Calculated properties

lone tungsten adatom on a pseudomorphic Rh monolayer film on Cu(111) by transition-state theory on r2SCAN+rVV10 (remark: not checked against measurements; the program warned about an electronic state; the slab's magnetism may be an artefact; the added element's arrangement is assumed; the prefactor is assumed, and may be tenfold off) -> rate per path of exchange with a surface atom (25 °C) 500 s⁻¹, rate per path of exchange with a surface atom (100 °C) 67000 s⁻¹, rate per path of exchange with a surface atom (250 °C) 1.9e+07 s⁻¹, rate per path of exchange with a surface atom (400 °C) 4.8e+08 s⁻¹
Cr adatom on Rh(100) by transition-state theory on RPBE with r2SCAN+rVV10's prefactor (remark: the same calculation in r2SCAN+rVV10 missed its lab check on barriers; may be too low, as the atom has already sunk at this saddle; functionals disagree on its spin; the prefactor is assumed, and may be tenfold off) -> rate per path of exchange with a surface atom (25 °C) 0.48 s⁻¹, rate per path of exchange with a surface atom (100 °C) 190 s⁻¹, rate per path of exchange with a surface atom (250 °C) 170000 s⁻¹, rate per path of exchange with a surface atom (400 °C) 7.2e+06 s⁻¹
Na adatom on Au(100) by transition-state theory on RPBE with r2SCAN+rVV10's prefactor (remark: the same calculation in r2SCAN+rVV10 missed its lab check on barriers; the prefactor is assumed, and may be tenfold off) -> rate per path of exchange with a surface atom (25 °C) 100000 s⁻¹, rate per path of exchange with a surface atom (100 °C) 3.2e+06 s⁻¹, rate per path of exchange with a surface atom (250 °C) 1.6e+08 s⁻¹, rate per path of exchange with a surface atom (400 °C) 1.4e+09 s⁻¹